{"compound": "vergasovaite (Cu₃MoO₅(SO₄))", "method": "r2SCAN", "first-neighbor distance r(S–O) [angstrom]": 1.47, "first-neighbor distance r(Mo–O) [angstrom]": 1.74, "first-neighbor distance r(Cu–O) [angstrom]": 1.90}
{"compound": "Rb3NiO3", "space_group": "Cmcm", "method": "r2SCAN+U", "first-neighbor distance r(Ni–O) [angstrom]": 1.74, "first-neighbor distance r(Rb–O) [angstrom]": 2.72}
{"compound": "C₇H₁₆N₂O", "space_group": "P2₁2₁2, #18", "method": "r2SCAN+rVV10", "first-neighbor distance r(H–N) [angstrom]": 1.02, "first-neighbor distance r(C–H) [angstrom]": 1.09, "first-neighbor distance r(C–O) [angstrom]": 1.25}
{"compound": "Ca3 Ga3 Ir1", "space_group": "C2/m, #12", "method": "r2SCAN", "first-neighbor distance r(Ir–Ga) [angstrom]": 2.48, "smallest gallium–gallium separation d_min [angstrom]": 2.56, "first-neighbor distance r(Ca–Ga) [angstrom]": 3.04}
{"compound": "Ag1 In3 La1 Pd2 Y2", "space_group": "Amm2, #38", "method": "r2SCAN", "first-neighbor distance r(Ag–In) [angstrom]": 2.80, "first-neighbor distance r(Pd–In) [angstrom]": 2.84, "first-neighbor distance r(Y–Pd) [angstrom]": 3.05, "first-neighbor distance r(La–Pd) [angstrom]": 3.08}
{"compound": "C₂₄H₁₆Au₂N₈Pt", "space_group": "P1̄, #2", "method": "r2SCAN+rVV10", "first-neighbor distance r(C–H) [angstrom]": 1.08, "first-neighbor distance r(C–N) [angstrom]": 1.16, "first-neighbor distance r(Au–C) [angstrom]": 1.98, "first-neighbor distance r(Pt–N) [angstrom]": 2.02}
{"compound": "Ir1 Li8 O6", "space_group": "R3̄, #148", "method": "r2SCAN", "first-neighbor distance r(Li–O) [angstrom]": 1.87, "first-neighbor distance r(Ir–O) [angstrom]": 2.06}
{"compound": "Au2 Pd1 Sn4", "space_group": "R3̄m, #166", "method": "r2SCAN", "first-neighbor distance r(Au–Sn) [angstrom]": 2.75, "first-neighbor distance r(Pd–Au) [angstrom]": 2.76, "first-neighbor distance r(Pd–Sn) [angstrom]": 2.81}
{"compound": "Au1 Pt2 Sc3", "space_group": "P4/mmm, #123", "method": "r2SCAN", "first-neighbor distance r(Sc–Pt) [angstrom]": 2.84, "first-neighbor distance r(Sc–Au) [angstrom]": 2.93}
{"compound": "Ce2 Na3 Np1 S6", "space_group": "C2/m, #12", "method": "r2SCAN", "first-neighbor distance r(Np–S) [angstrom]": 2.83, "first-neighbor distance r(Ce–S) [angstrom]": 2.86, "first-neighbor distance r(Na–S) [angstrom]": 2.96}
{"compound": "Au1 Cu1 In1 Ti1", "space_group": "F4̄3m, #216", "method": "r2SCAN", "first-neighbor distance r(Cu–In) [angstrom]": 2.79, "first-neighbor distance r(Ti–Au) [angstrom]": 2.79}
{"compound": "Nb1 Sn1 Ti1 V1", "space_group": "F4̄3m, #216", "method": "r2SCAN", "first-neighbor distance r(Nb–V) [angstrom]": 2.82, "first-neighbor distance r(Ti–Nb) [angstrom]": 2.82, "first-neighbor distance r(V–Sn) [angstrom]": 2.82}
{"compound": "Co1 Mg1 O12 P3 Ti1", "space_group": "R3c, #161", "method": "r2SCAN+U", "first-neighbor distance r(P–O) [angstrom]": 1.51, "first-neighbor distance r(Ti–O) [angstrom]": 1.87, "first-neighbor distance r(Co–O) [angstrom]": 1.90, "first-neighbor distance r(Mg–O) [angstrom]": 2.10}
{"compound": "Mg1 Pt5 Ta4", "space_group": "P4/mmm, #123", "method": "r2SCAN", "first-neighbor distance r(Mg–Pt) [angstrom]": 2.78, "first-neighbor distance r(Ta–Pt) [angstrom]": 2.80, "smallest platinum–platinum separation d_min [angstrom]": 2.83, "smallest tantalum–tantalum separation d_min [angstrom]": 2.83}
{"compound": "Ag2 Al1 In1 Pd2 Zr2", "space_group": "P4̄m2, #115", "method": "r2SCAN", "first-neighbor distance r(Pd–Al) [angstrom]": 2.78, "first-neighbor distance r(Zr–Pd) [angstrom]": 2.78, "first-neighbor distance r(Zr–Ag) [angstrom]": 2.81, "first-neighbor distance r(Ag–In) [angstrom]": 2.89}
{"compound": "Bi1 Pd3", "space_group": "P6₃/mmc, #194", "method": "r2SCAN", "smallest palladium–palladium separation d_min [angstrom]": 2.84, "first-neighbor distance r(Pd–Bi) [angstrom]": 2.90}
{"compound": "Au1 Ni1 Pd1 Zn3 Zr3", "space_group": "P6̄, #174", "method": "r2SCAN", "first-neighbor distance r(Ni–Zn) [angstrom]": 2.58, "first-neighbor distance r(Au–Zn) [angstrom]": 2.62, "first-neighbor distance r(Pd–Zn) [angstrom]": 2.63, "first-neighbor distance r(Zr–Ni) [angstrom]": 2.71}
{"compound": "Ga1 Sr2 Te5 Y1", "space_group": "Cmc2₁, #36", "method": "r2SCAN+rVV10", "first-neighbor distance r(Ga–Te) [angstrom]": 2.57, "first-neighbor distance r(Y–Te) [angstrom]": 3.00, "first-neighbor distance r(Sr–Te) [angstrom]": 3.30}
{"compound": "PmCmV₂O₈", "space_group": "I4̄m2, #119", "method": "r2SCAN", "first-neighbor distance r(V–O) [angstrom]": 1.71, "dNN(Cm–O) [angstrom]": 2.39, "first-neighbor distance r(Pm–O) [angstrom]": 2.39}
{"compound": "Cu1 Rh3 Y2", "space_group": "R3̄m, #166", "method": "r2SCAN", "first-neighbor distance r(Rh–Cu) [angstrom]": 2.57, "first-neighbor distance r(Y–Rh) [angstrom]": 2.96}
{"compound": "CuZn2(PO4)2", "space_group": "P-1", "method": "r2SCAN", "first-neighbor distance r(P–O) [angstrom]": 1.52, "first-neighbor distance r(Cu–O) [angstrom]": 1.90, "first-neighbor distance r(Zn–O) [angstrom]": 1.96}
{"compound": "Ca1 O8 V3", "space_group": "C2/m, #12", "method": "r2SCAN+U", "first-neighbor distance r(V–O) [angstrom]": 1.64, "first-neighbor distance r(Ca–O) [angstrom]": 2.38}
{"compound": "VCo3", "space_group": "Pm-3m", "method": "r2SCAN", "first-neighbor distance r(V–Co) [angstrom]": 2.48}
{"compound": "As1 Ba1 K1", "space_group": "P6₃/mmc, #194", "method": "r2SCAN+rVV10", "first-neighbor distance r(Ba–As) [angstrom]": 3.27, "smallest potassium–potassium separation d_min [angstrom]": 3.53}